Calculated properties

Task: estimate the ωB97M-V//ωB97X-D3(BJ) result for the gas-phase ion-pair formation e⁻ + InMe3(NHMe2) → InMe2(NHMe2)⁺ + CH3⁻ + e⁻ (remark: not checked against measurements).
Answer: 0 K thermochemical limit for the reaction 7.76 eV

Q: What does PBE0-D3(BJ)//ωB97X-D3(BJ) give for the gas-phase dissociative electron attachment e⁻ + Ta(tBu)Cl4 → TaCl4 + tBu⁻ (remark: not checked against measurements)?
A: The 0 K thermochemical limit for the reaction is 2.04 eV.

Q: What does B2GP-PLYP-D3(BJ)//ωB97X-D3(BJ) give for the gas-phase dissociative ionization e⁻ + Rh(OAc) → Rh + OAc⁺ (rearranged) + 2 e⁻ (remark: not checked against measurements; a ground state's spin is unsure; an atom's spin-orbit lowering may be too small)?
A: The 0 K thermochemical limit for the reaction is 11.16 eV.

Q: What does r2SCAN-D4//ωB97X-D3(BJ) give for the gas-phase DEA reaction Si(O)H(OH) + e⁻ → SiO(OH) + H⁻ (remark: not checked against measurements)?
A: The 0 K thermochemical limit for the reaction is 2.87 eV.

Q: What does B2GP-PLYP-D3(BJ)//ωB97X-D3(BJ) give for the electron-induced heterolytic cleavage IrO2(OH)2 → IrO(OH)2⁺ + O⁻ in the gas phase (remark: not checked against measurements)?
A: The 0 K thermochemical limit for the reaction is 10.94 eV.

Task: estimate the PBE0-D3(BJ)//ωB97X-D3(BJ) result for the gas-phase dissociative ionization e⁻ + AlMe(dmae) → Al(dmae)⁺ + CH3 + 2 e⁻ (dmae: 2-dimethylaminoethoxo) (remark: not checked against measurements).
Answer: 0 K thermochemical limit for the reaction 8.56 eV

Q: What does CCSD(T)//ωB97X-D3(BJ) give for the gas-phase dissociative ionization e⁻ + CH2ClBr → CH2Br + Cl⁺ + 2 e⁻?
A: The 0 K thermochemical limit for the reaction is 16.24 eV.

Task: estimate the r2SCAN-D4//ωB97X-D3(BJ) result for the gas-phase dissociative electron attachment e⁻ + ZnHMe → ZnH⁻ + CH3 (remark: not checked against measurements).
Answer: 0 K thermochemical limit for the reaction 2.17 eV

Q: What does B2GP-PLYP-D3(BJ)//ωB97X-D3(BJ) give for the gas-phase DEA pathway from Ru(NH2)3 to the fragment anion NH2⁻ and its neutral counterpart Ru(NH2)2 (remark: not checked against measurements; a ground state's spin is unsure)?
A: The 0 K thermochemical limit for the reaction is 2.71 eV.

Q: What does r2SCAN-D4//ωB97X-D3(BJ) give for the gas-phase DEA pathway from SiH3(NiPr2) to the fragment anion NiPr2⁻ and its neutral counterpart SiH3 (remark: not checked against measurements)?
A: The 0 K thermochemical limit for the reaction is 2.71 eV.

Task: estimate the PBE0-D3(BJ)//ωB97X-D3(BJ) result for the gas-phase dissociative electron attachment e⁻ + AlMe → Al⁻ + CH3 (remark: not checked against measurements).
Answer: 0 K thermochemical limit for the reaction 2.43 eV

Task: estimate the PBE0-D3(BJ)//ωB97X-D3(BJ) result for the gas-phase dissociative electron attachment e⁻ + RhCp(CO)(PF3) → RhCp(PF3)⁻ + CO (remark: not checked against measurements).
Answer: 0 K thermochemical limit for the reaction 0.78 eV

Task: estimate the PBE0-D3(BJ)//ωB97X-D3(BJ) result for the gas-phase dissociative electron attachment e⁻ + Si(vinyl)Cl3 → Si(vinyl)Cl2 + Cl⁻ (remark: not checked against measurements).
Answer: 0 K thermochemical limit for the reaction 1.10 eV

Task: estimate the PBE0-D3(BJ)//ωB97X-D3(BJ) result for the gas-phase ion-pair formation e⁻ + CuCl(PMe3) → Cu(PMe3)⁺ + Cl⁻ + e⁻ (remark: not checked against measurements).
Answer: 0 K thermochemical limit for the reaction 6.68 eV

Task: estimate the r2SCAN-D4//ωB97X-D3(BJ) result for the gas-phase electron-impact dissociative ionization LuBr3 + e⁻ → Br⁺ + LuBr2 + 2e⁻ (remark: not checked against measurements).
Answer: 0 K thermochemical limit for the reaction 16.43 eV

Q: What does ωB97M-V//ωB97X-D3(BJ) give for LuH2⁺ formation from gas-phase LuH3 (e⁻ + LuH3 → LuH2⁺ + H + 2e⁻) (remark: not checked against measurements)?
A: The 0 K thermochemical limit for the reaction is 9.53 eV.

Task: estimate the B2GP-PLYP-D3(BJ)//ωB97X-D3(BJ) result for the gas-phase ion-pair formation e⁻ + SiFBr → SiF⁺ + Br⁻ + e⁻ (remark: not checked against measurements).
Answer: 0 K thermochemical limit for the reaction 7.97 eV

Q: What does B2GP-PLYP-D3(BJ)//ωB97X-D3(BJ) give for the gas-phase ion-pair formation e⁻ + SiMe(OEt)2 → Si(OEt)2⁺ + CH3⁻ + e⁻ (remark: not checked against measurements)?
A: The 0 K thermochemical limit for the reaction is 9.94 eV.

Task: estimate the ωB97M-V//ωB97X-D3(BJ) result for the gas-phase dissociative electron attachment e⁻ + S(OH)(OiPr) → S(OiPr)⁻ + OH (remark: not checked against measurements).
Answer: 0 K thermochemical limit for the reaction 1.48 eV

Q: What does PBE0-D3(BJ)//ωB97X-D3(BJ) give for the gas-phase dissociative electron attachment e⁻ + GeMe3(NH2) → GeMe3⁻ + NH2 (remark: not checked against measurements)?
A: The 0 K thermochemical limit for the reaction is 2.56 eV.

Task: estimate the B2GP-PLYP-D3(BJ)//ωB97X-D3(BJ) result for the gas-phase ion-pair formation e⁻ + Si(NMe2)2(OEt) → Si(NMe2)(OEt)⁺ + NMe2⁻ + e⁻ (remark: not checked against measurements).
Answer: 0 K thermochemical limit for the reaction 9.26 eV

Task: estimate the B2GP-PLYP-D3(BJ)//ωB97X-D3(BJ) result for the gas-phase dissociative electron attachment e⁻ + CuCp(PF3) → Cu(PF3) + Cp⁻ (remark: not checked against measurements).
Answer: 0 K thermochemical limit for the reaction 2.28 eV

Task: estimate the ωB97M-V//ωB97X-D3(BJ) result for the gas-phase electron-impact dissociative ionization GaCl3(OH2) + e⁻ → Cl⁺ + GaCl2(OH2) + 2e⁻ (remark: not checked against measurements).
Answer: 0 K thermochemical limit for the reaction 17.29 eV

Q: What does PBE0-D3(BJ)//ωB97X-D3(BJ) give for the gas-phase dissociative electron attachment e⁻ + SiMe2F2 → SiMeF2⁻ + CH3 (remark: not checked against measurements)?
A: The 0 K thermochemical limit for the reaction is 2.56 eV.